{"compound": "CaYAgGe", "space_group": "C2/m", "method": "MACE-MPA-0 (machine-learned potential)", "B_0 [GPa]": 52}
{"compound": "As3Ga5InP3", "space_group": "P31m", "method": "PBE", "B_0 [GPa]": 65}